At the HSE06 on r²SCAN geometries level, an O atom (bonded to 1 In and 2 Ga at 1.87 to 2.13 Å) in amorphous InGaZnO4 (cooled at 270 K/ps) (defect-free, quenched sample 1) (remark: such values missed their lab check; a learned potential made the glass) shows a ¹⁷O C_Q of 6.28 MHz.